[DFT (r2SCAN)] beta-YF3, point defect Re_Y (remark: this charge state isn't settled): distance between Re and its nearest neighbor F in the -4 charge state = 2.10 angstrom, off-center displacement of Re (charge state -4) = 1.26 angstrom